Crystal  Symmetry  System  Theory  Remark  Result
ordered Mg0.8Zn0.2O  C2/m, no. 12  (1 0 0) slab, film thickness 12.9 Å  PBEsol  -  ionization potential 4.29 eV
Bi2 S1 Se1 Te1  R3m, no. 160  2D sheet, 1-layer  RPBE+D3  doubtful  electron affinity 4.90 eV
Se4 Sn1 Zr1  P2/m, no. 10  -  LDA  -  density of states within about 0.2 eV of the Fermi level 0.258 states/eV per atom
TaWMoS6  Cm  neutral S vacancy (site 4 of 6), 27-atom cell, from the pure elements  optB88-vdW  doubtful: it includes the strain energy of another functional's geometry  formation energy 3.24 eV
zinc metagermanate (ZnGeO3)  C2/m, no. 12  -  PBE  -  mean distance from Ge to its 6 nearest neighbours 1.959 Å
magnesium metasilicate (MgSiO3)  C2/m, no. 12  N_O (site 2 of 3), substitution level 1/18  LDA  -  substitution energy 5.93 eV
Co3 Fe3 In1 Ir1  Pmmm, no. 47  -  PBEsol  -  density of states within about 0.4 eV of the Fermi level 0.732 states/eV per atom; spin polarisation near the Fermi level -38.76 %; largest spin moment on one atom 2.866 μB; energy of mixing from Fe3Ir4In and Fe3Co4In in the Pmmm structure -20.87 meV/atom
ordered Hf0.5Zr0.25Ti0.25O2  Pm, no. 6  neutral Va_O (site 6 of 8), 24-atom cell, chemical potentials of the pure elements  MACE-MPA-0 (machine-learned potential)  -  formation energy 5.86 eV
L11 PtCu  R-3m, no. 166  (10-10) slab, film thickness 5.5 Å  PBE  -  mean distance to the nearest neighbour 2.597 Å; distance between the film's outermost nuclei 4.581 Å; shortest distance between two atoms 2.552 Å
Au1 Ga1 Zn1  P-62m, no. 189  (10-10) slab, film thickness 18.8 Å  PBEsol  -  surface energy 0.99 J/m²
ordered Hf0.4Zr0.6O2  I4/mmm, no. 139  N_O (site 3 of 3), 10% N doping  PBE  doubtful: the moment doesn't fit the electron count, so bands are partly filled on this k-mesh  calculated widest gap near the Fermi level 2.339 eV; calculated gap between filled and empty levels 0.000 eV
ε-ditungsten carbide  -  P_C (site 2 of 2), substitution level 1/9  rSCAN  -  density of states within about 0.4 eV of the Fermi level 0.560 states/eV per atom
niobium (Nb)  -  -  PBE  -  density of states within about 0.4 eV of the Fermi level 1.391 states/eV per atom
CrB-type strontium monosilicide  -  (1 0 0) slab, film thickness 9.6 Å  PBE+D3(BJ)  -  calculated band gap 0.00 eV
hcp lanthanum  P63/mmc, no. 194  (0001) slab, film thickness 6.0 Å  r²SCAN  -  density of states within about 0.2 eV of the Fermi level 1.483 states/eV per atom
Ga1 In2 Sb3  P3m1, no. 156  -  SevenNet-0 (machine-learned potential)  -  shear modulus (Hill average) 12.70 GPa; Young's modulus (Hill average) 34.16 GPa; elastic constant C11 53.87 GPa; elastic constant C12 28.41 GPa; elastic constant C13 27.06 GPa; elastic constant C33 58.14 GPa